formula  system  method  remark  reaction energy from the separated reactants to the separated products, with the surface annealed [eV]
amorphous HfO₂ with 6.7 OH per nm² after the reaction O-H* + Ru(C₆H₆)(chd) → O-Ru(C₆H₆)(chd·H)*  reaction Ru(C6H6)(chd·H)* + H2 → RuH(C6H6)* + chd·H2, in-plane cell area 1.19 nm²  optB88-vdW//r2SCAN+rVV10  not checked against measurements; one patch of a glass that a learned potential made  0.00